- Zn₄SSe₂Te (Pmm2), P = 2 GPa: HSE06@PBE calculated smallest valence-to-conduction band gap at the same k-point 1.985 eV
- Ti₄Ru (I4/m): SevenNet-0 (machine-learned potential) (remark: without LO-TO splitting) highest phonon wavenumber at q = 0 (without LO–TO splitting) 189 cm-1